Simulation summary

compound; symmetry; system; functional; remark; result
4H-SiC; -; magnesium at the silicon position neighboring the carbon self-interstitial, 4H polytype, charge -2, Cs symmetry, local vibrational mode: the 3rd highest of 3, in a phonon gap; PBEsol at r2SCAN's lattice; its lab check passed, but had no case like this; harmonic frequency 649 cm⁻¹
β-Si3N4(0001) with 6.0 NH2 and 6.0 NH per nm²; -; band of the antisymmetric Si-N stretch of NH bonded to two Si (one mode per cell) at the reacting site after the step N-H* + SiH2I2 → N-SiH2I* + HI, 1.5 nm² cell; DFT (PBEsol); "such values missed their lab check in r2SCAN+rVV10; the product may have lower forms"; harmonic vibrational frequency 970 cm⁻¹
otherwise H-covered Si(001)-2×1, with its top layer of Ge; -; band of the antisymmetric B-H stretch of BH2 bonded to two Ge (one mode per cell) at the reacting site after the step B2H6(g) → BH3* + BH3(g) (at the two atoms of one dimer (bare Ge and bare Ge)), slab model with a cell area of 2.4 nm²; rev-vdW-DF2; the product may have lower forms; harmonic vibrational frequency 2573 cm⁻¹
hydroxylated m-HfO2(-111) with 2.3 terminal and 2.3 bridging OH groups per nm²; -; "band of the bend of OH bonded to two Hf (the 3rd highest in wavenumber of 4 such; one mode per cell) at the reacting site after the step O-H* + SiMe3(NMe2) → O-SiMe3* + HNMe2, slab model with a cell area of 1.3 nm²"; rev-vdW-DF2; "such values missed their lab check in r2SCAN+rVV10; the product may have lower forms"; harmonic vibrational frequency 795 cm⁻¹
zinc-blende ZnS; F-43m; Na on Zn's site next to interstitial H, charge 0, C3v symmetry, local vibrational mode: the highest of 8, mainly a stretch of S-H; HSE06 at r2SCAN's lattice; -; harmonic wavenumber for a supercell of 64 lattice sites with single-k-point sampling 2662 cm⁻¹
SiO2(101) (α-cristobalite, 4.9 single silanols/nm²); -; "band of the bend of CH bonded to two C and Hf (mixed with the C-C stretch of CH bonded to two C and Hf; the highest in wavenumber of 6 such; 2 modes per cell) at the reacting site after the step O-H* + HfCp(NMe2)3 → O-Hf(C5H5)(NMe2)2* + HNMe2, slab model with a cell area of 1.6 nm²"; rev-vdW-DF2; "such values missed their lab check in r2SCAN+rVV10; the product may have lower forms"; harmonic band position averaged over modes with intensities as weights 1427 cm⁻¹
hydroxyl-terminated α-Al2O3(0001) (15.3 μ-OH/nm²); -; "gain peak (mostly the O-H stretch of hydrogen-bonded OH bonded to two Al; the lower in wavenumber of 2 such) in the infrared difference spectrum (after less before, reacting groups only, field normal to the surface, 20 cm-1 line width) of the step O-H* + O-MoF5* → (O)2MoF4* + HF (earlier: MoF6 binds at O-H and loses F as HF), slab model with a cell area of 1.4 nm²"; r2SCAN+rVV10; "such values missed their lab check in r2SCAN+rVV10; the product may have lower forms"; harmonic vibrational frequency 3587 cm⁻¹
Ge(100)-(2×1):H,OH (one of each per dimer, OH at the same end of every dimer in a row); -; "gain peak (mostly the rock of CH3 bonded to N; the higher in wavenumber of 2 such) in the infrared difference spectrum (after less before, reacting groups only, field normal to the surface, 20 cm-1 line width) of the step O-H* + Hf(NMe2)4 → O-Hf(NMe2)3* + HNMe2, slab model with a cell area of 1.3 nm²"; r2SCAN+rVV10; the product may have lower forms; harmonic vibrational frequency 1282 cm⁻¹